Computed values

Crystal & Space group & Theory & Remark & Highest zone-center phonon frequency [cm⁻¹] \\
\hline
In₂GaAl₃N₆ & P3m1 & PBE & without LO-TO splitting & 788 \\